At the PET-OMAD-S (machine-learned potential) level, cubic ScAuSn (space group F-43m) (constrained to the LuAuSn lattice) shows a bulk modulus B0 of 68 GPa.
At the PET-OMAD-S (machine-learned potential) level, tetragonal W3ZrGeSi7 (space group I4mm) shows an E_f of -0.38 eV atom⁻¹.
According to PBE, monoclinic AuAgTe4 (space group P2/c) has an E_f of -0.08 eV atom⁻¹.
According to WC, tetragonal CdZnS2 (space group P-4m2) (ε_biax = -0.5% in the (110) plane) has a calculated energy band gap of 1.20 eV.